DFT results

Compound  Case  Theory  Remark  Mean bond distance from O to its 2 nearest-neighbor cations at the surface the polarization points toward [Å]  Mean Bader charge of 2-coordinate oxygen at the positively polarised face [e]  Mean bond distance from O to its 3 nearest-neighbor cations at the surface the polarization points toward [Å]  Mean Bader charge of 3-coordinate oxygen at the positively polarised face [e]  Average M–OH bond length for OH attached to 1 metal center at the P+ surface [Å]  avg. Bader partial charge of OH (bound to 1 cation, positive polar surface) [e]
vacuum-separated ZrO2 (011) slab containing 4 cation planes and constructed from the non-centrosymmetric orthorhombic structure (space group Pca2_1)  Ps along c, 1 × (OH⁻ on the + face, H⁺ on the − face) adsorbed per cell of area 38 Å²  r²SCAN+rVV10  not checked against measurements  1.98  -1.25  2.11  -1.30  1.94  -0.63